Computed values

Task: estimate the DFT-PBEsol result for PtPdNi2 (R3m).
Answer: density of states within about 0.2 eV of the Fermi energy 1.602 states/eV per atom, average Fermi velocity 2.427 10⁵ m/s, electron spin polarization in an energy window around E<sub>F</sub> -73.84 %, Hill shear modulus 87.79 GPa, VRH-averaged elastic modulus E 233.6 GPa and C<sub>11</sub> 368.0 GPa

Q: What does SOGGA give for a (001) slab of tetragonal YNi<sub>4</sub>As<sub>2</sub> (No. 136) (slab thickness = 7.5 Å)?
A: The density of states within about 0.2 eV of the Fermi energy is 0.973 states/eV per atom.

Task: estimate the BEEF-vdW result for a (110) film of HfIrSn (about 9 Å thick).
Answer: density of states within about 0.2 eV of the Fermi energy 0.970 states/eV per atom

Task: estimate the DFT-PBEsol result for the (111) surface of CoCu2 (Fm-3m) (15.6 Å film).
Answer: density of states within about 0.2 eV of the Fermi energy 1.659 states/eV per atom, electron spin polarization in an energy window around E<sub>F</sub> -79.03 % and maximum local spin moment 1.574 Bohr magnetons

Task: estimate the DFT-r2SCAN result for the (110) surface of Ru2Al3 (I4/mmm) (8.7 Å film).
Answer: density of states within about 0.2 eV of the Fermi energy 0.427 states/eV per atom

Task: estimate the HISS result for a (100) slab of orthorhombic Sr<sub>2</sub>Ag (No. 62) (slab thickness = 8.8 Å).
Answer: density of states within about 0.2 eV of the Fermi energy 0.696 states/eV per atom

Task: estimate the r2SCAN+SOC result for the (010) surface of Mg2LaPt (Cmcm) (10.3 Å film).
Answer: density of states within about 0.2 eV of the Fermi energy 0.608 states/eV per atom

Q: What does HISS give for a (010) slab of monoclinic Sc<sub>2</sub>Cr<sub>2</sub>CSi<sub>2</sub> (No. 12) (slab thickness = 8.6 Å)?
A: The density of states within about 0.2 eV of the Fermi energy is 0.260 states/eV per atom.